Al incorporated on the Hf sublattice paired with Ti incorporated on the Hf sublattice in ferroelectric orthorhombic hafnium dioxide (charge 0, spin 1/2, about C1 symmetry, nucleus: Hf with 7 O at 2.06 to 2.32 Å, 3.54 Å from the atom with the most spin) was studied in HSE06 (remark: a lower, rearranged state exists; the electron may be partly the host's own; the isotropic part lacks core polarization), where its principal component of A(¹⁷⁷Hf) with the smallest absolute value equals -3.86 MHz, its intermediate-magnitude principal value of the ¹⁷⁷Hf hyperfine tensor equals -4.66 MHz and its hafnium-177 hyperfine interaction tensor eigenvalue farthest from zero equals -4.75 MHz.
Within HSE06, Pt incorporated on the Hf sublattice in HfZrO4 (HZO) in Pc (polar orthorhombic phase, Hf and Zr in alternate (001) planes, charge +1, spin 1/2, about C1 symmetry, nucleus: Hf with 7 O at 2.01 to 2.43 Å, 2.43 Å from the atom with the most spin) (remark: hardly checked against measurements for such a metal; the isotropic part lacks core polarization) is found to have a principal component of A(¹⁷⁷Hf) with the smallest absolute value of -5.06 MHz, an intermediate-magnitude principal value of the ¹⁷⁷Hf hyperfine tensor of -5.40 MHz and a hafnium-177 hyperfine interaction tensor eigenvalue farthest from zero of -6.02 MHz.
Within HSE06, Si on Hf's site next to Si on Hf's site in HfSiO4 in I41/amd (charge +1, spin 1/2, about C1 symmetry, nucleus: Hf with 8 O at 2.11 to 2.28 Å, 4.55 Å from the atom with the most spin) (remark: the isotropic part lacks core polarization) is found to have a principal component of A(¹⁷⁷Hf) with the smallest absolute value of -1.17 MHz, an intermediate-magnitude principal value of the ¹⁷⁷Hf hyperfine tensor of -1.27 MHz and a hafnium-177 hyperfine interaction tensor eigenvalue farthest from zero of -1.36 MHz.